Calculations on Fe2TaSc2 [Cmmm] with DFT (r2SCAN) yield an E_form of 0.04 eV/atom.
With DFT (r2SCAN), we obtain for AuSrF4 [I4/mcm] an average Bader charge of Sr of 1.74 e, an average Bader charge of Au of 1.18 e and an average Bader charge of F of -0.73 e.